First-principles data

Ni$_3$Fe [I4/mmm], Cu$_\text{Fe}$ center, 20% Cu-doped by GGA-PBEsol -> density of states N(E) averaged over approximately E$_F$ ± 0.4 eV 1.040 states/eV per atom, spin polarization near the Fermi level -53.56 %, total spin magnetic moment of the cell 19.64 μ_B, largest atomic spin magnetic moment 2.729 μ_B